Simulation summary

GGA-PBEsol gives the band of the bend of OH bonded to Hf and Si (one mode per cell) at the reacting site before the step O-HfCl3* + HCOOH → O-HfCl2(O2CH)* + HCl (earlier: HfCl4 binds at O-H and loses Cl as HCl) on α-cristobalite SiO2(101) with 4.9 single silanols per nm² (1.6 nm² cell) (remark: not checked against measurements; rough, from few k-points) an infrared intensity (per cell, summed over both in-plane directions) of 110 km/mol.
r2SCAN+rVV10 predicts that the band of the symmetric Si-Cl stretch of Cl bonded to Si (mixed with the Ge-Si stretch of Si bonded to three Cl and Ge; one mode per cell) at the reacting site after the step SiHCl3(g) → SiCl3* + H* (at the two atoms of one dimer (bare Ge and bare Ge)) on adsorbate-free Si(001)-(2x1) (A_cell = 2.4 nm²) (remark: not checked against measurements; the product may have lower forms) has an infrared intensity (per cell, field normal to the surface) of 31 km/mol.
GGA-PBEsol predicts that the band of the skeletal bend at Al bonded to two Cl and two O (mixed with the Al-Cl stretch of Cl bonded to Al and In; Zn-O stretch of O bonded to Al and two Zn; one mode per cell) at the reacting site before the step O-AlCl2* + H2O → O-AlCl(OH)* + HCl (earlier: AlCl3 monomer binds at O-H and loses Cl as HCl) on amorphous InGaZnO4 with 6.9 OH per nm² (1.2 nm² cell) (remark: not checked against measurements; one small patch, and a learned potential made the glass; less sure, as it couples to atoms that were held; rough, from few k-points) has an infrared intensity (per cell, summed over both in-plane directions) of 110 km/mol.
r2SCAN+rVV10 gives the band of the umbrella of CH3 bonded to N (one mode per cell) at the reacting site after the step NMe2* → MeN=CH2* + H* (earlier: NMe2 is adsorbed alone) on Ru(0001) (clean) (A_cell = 1.0 nm²) (remark: not checked against measurements; the product may have lower forms) an infrared intensity (per cell, field normal to the surface) of 0.0 km/mol.